DFT results

## Cu2Sb-type MnAlGe in P4/nmm, -2% biaxial strain in the (110) plane
HSE12 results
remark: doubtful
strain energy per atom: 8.182 meV per atom
average in-plane stress (σ_xx + σ_yy)/2 (tensile > 0): -3.866 GPa

## GaIn₃P₂Sb₂ in C2, +3% isotropic strain within the (100) plane
MACE-MPA-0 (machine-learned potential) results
strain energy per atom: 9.611 meV per atom
average in-plane stress (σ_xx + σ_yy)/2 (tensile > 0): 1.712 GPa

## scandium aluminum nitride Sc₃AlN₄ in Cmmm, -0.5% isotropic strain within the (001) plane
r2SCAN results
strain energy per atom: 0.979 meV per atom
average in-plane stress (σ_xx + σ_yy)/2 (tensile > 0): -2.555 GPa

## Sc₂S₂Te in Immm, (100) plane strained biaxially by +4.5%, remaining dimensions unchanged
PBEsol results
strain energy per atom: 37.75 meV per atom
average in-plane stress (σ_xx + σ_yy)/2 (tensile > 0): 4.936 GPa

## Zn₅Se₄Te in I-4m2, +2% isotropic strain within the (100) plane
Stillinger-Weber (force field) results
strain energy per atom: 7.451 meV per atom
average in-plane stress (σ_xx + σ_yy)/2 (tensile > 0): 2.433 GPa

## TlSbTeO₆ in P312, -1% isotropic strain within the (0001) plane
MACE-MPA-0 (machine-learned potential) results
strain energy per atom: 2.428 meV per atom
average in-plane stress (σ_xx + σ_yy)/2 (tensile > 0): -2.270 GPa

## hafnium zirconium oxide Hf₃ZrO₈ in P-4m2, -1.5% isotropic strain within the (100) plane
LDA results
strain energy per atom: 5.644 meV per atom
average in-plane stress (σ_xx + σ_yy)/2 (tensile > 0): -5.733 GPa

## In2PAs in P3m1, +1.2% biaxial strain in the (0001) plane
GFN1-xTB (tight binding) results
strain energy per atom: 2.464 meV per atom
average in-plane stress (σ_xx + σ_yy)/2 (tensile > 0): 1.213 GPa

## zirconium oxide in P4₂/nmc, uniaxial ε_[100] = +3%, ε_⊥ = 0
r2SCAN results
strain energy per atom: 10.81 meV per atom
uniaxial stress (tension positive): 10.31 GPa

## orthorhombic indium orthovanadate, under +2.25% shear between [010] and [001]
PET-OMat-S (machine-learned potential) results
strain energy per atom: 1.010 meV per atom
shear stress: 0.983 GPa

## Cu₂BaGeSe₄ in I222, (001) plane strained biaxially by +1.5%, remaining dimensions unchanged
r2SCAN+rVV10 results
strain energy per atom: 3.322 meV per atom
average in-plane stress (σ_xx + σ_yy)/2 (tensile > 0): 1.355 GPa

## barium orthovanadate in R-3m, ε_[1-100] = -0.75%, uniaxial
r2SCAN+D3(BJ)-ATM+SOC results
strain energy per atom: 0.237 meV per atom
uniaxial stress (tension positive): -0.643 GPa

## Y2Ge2O7 in C2/m, +2% biaxial strain in the (001) plane, other dimensions held
PBEsol+SOC results
strain energy per atom: 10.05 meV per atom
average in-plane stress (σ_xx + σ_yy)/2 (tensile > 0): 5.527 GPa

## beryllia in F-43m, -3% isotropic strain within the (001) plane
r2SCAN results
strain energy per atom: 16.40 meV per atom
average in-plane stress (σ_xx + σ_yy)/2 (tensile > 0): -12.92 GPa

## gallium aluminum antimonide Ga₃AlSb₄ in Amm2, ε_[001] = +2.4%, uniaxial
LDA results
strain energy per atom: 3.228 meV per atom
uniaxial stress (tension positive): 1.575 GPa

## Nb-Fe-Pt-Sn compound Nb₂FePtSn₂ in I-42d, -1.5% isotropic strain within the (100) plane
PBEsol results
strain energy per atom: 7.615 meV per atom
average in-plane stress (σ_xx + σ_yy)/2 (tensile > 0): -4.432 GPa

## ruthenium diboride in Pmmn, under +1.5% shear between [001] and [100]
PET-OMat-S (machine-learned potential) results
strain energy per atom: 0.815 meV per atom
shear stress: 1.820 GPa

## MnFe2Si in Fm-3m, +1.5% uniaxial strain along [001], other dimensions held
HSE06 results
remark: doubtful
strain energy per atom: -14.36 meV per atom
uniaxial stress (tension positive): -6.377 GPa

## CsCl-type VFe, (001) plane strained biaxially by -3%, remaining dimensions unchanged
LDA results
remark: doubtful
strain energy per atom: 36.88 meV per atom

## Al₃P₂As in Imm2, (001) plane strained biaxially by +1.6%, remaining dimensions unchanged
LDA results
strain energy per atom: 5.915 meV per atom
average in-plane stress (σ_xx + σ_yy)/2 (tensile > 0): 2.843 GPa

## Ru-Pt compound Ru₂Pt₃ in R-3m, +2.4% isotropic strain within the (0001) plane
PET-OMat-S (machine-learned potential) results
strain energy per atom: 24.91 meV per atom
average in-plane stress (σ_xx + σ_yy)/2 (tensile > 0): 10.64 GPa

## M'-yttrium orthotantalate, +2% isotropic strain within the (100) plane
r2SCAN results
strain energy per atom: 8.110 meV per atom
average in-plane stress (σ_xx + σ_yy)/2 (tensile > 0): 5.092 GPa

## barium iridium oxide Ba₂IrO₄ in I4/mmm, ε_[110] = -1%, uniaxial
MACE-MPA-0 (machine-learned potential) results
strain energy per atom: 0.647 meV per atom
uniaxial stress (tension positive): -1.307 GPa

## Ga₄P₂AsSb in P3m1, uniaxial ε_[1-100] = +2%, ε_⊥ = 0
PBEsol results
strain energy per atom: 3.125 meV per atom
uniaxial stress (tension positive): 2.316 GPa

## scandium indium aluminum nitride ScInAlN₃ in P3m1, ε_[1-100] = -0.75%, uniaxial
PET-MAD-S 1.6 (machine-learned potential) results
strain energy per atom: 0.661 meV per atom
uniaxial stress (tension positive): -2.641 GPa

## zirconium manganese cobalt germanide ZrMnCoGe in F-43m, (001) plane strained biaxially by +3%, remaining dimensions unchanged
SevenNet-0 (machine-learned potential) results
strain energy per atom: 17.77 meV per atom
average in-plane stress (σ_xx + σ_yy)/2 (tensile > 0): 6.138 GPa

## SnSiO4 in Cmmm, -4.5% biaxial strain in the (001) plane, other dimensions held
r2SCAN results
strain energy per atom: 85.25 meV per atom
average in-plane stress (σ_xx + σ_yy)/2 (tensile > 0): -33.68 GPa

## SrO2 in Cmcm, +2.25% uniaxial strain along [001]
PET-MAD-S 1.6 (machine-learned potential) results
remark: doubtful: it relaxed to a cell whose proportions differ from the given one's by over 8%
strain energy per atom: 4.265 meV per atom
uniaxial stress (tension positive): 3.531 GPa

## Cs2Bi2O5 in P1, -2.25% uniaxial strain along [100], other dimensions held
MACE-MPA-0+D3(BJ) (machine-learned potential) results
strain energy per atom: 2.967 meV per atom
uniaxial stress (tension positive): -1.926 GPa

## magnesium zinc oxide MgZnO₂ in C2/m, ε_[010] = -2%, uniaxial
MACE-MPA-0+D3(BJ) (machine-learned potential) results
strain energy per atom: 3.051 meV per atom
uniaxial stress (tension positive): -5.093 GPa

## laitakarite (Bi₄Se₃) in R-3m, +3% isotropic strain within the (0001) plane
rVV10 results
strain energy per atom: 11.19 meV per atom
average in-plane stress (σ_xx + σ_yy)/2 (tensile > 0): 1.890 GPa

## In₄Sb₃Bi in P-43m, +3% isotropic strain within the (001) plane
PBEsol results
strain energy per atom: 9.530 meV per atom
average in-plane stress (σ_xx + σ_yy)/2 (tensile > 0): 1.446 GPa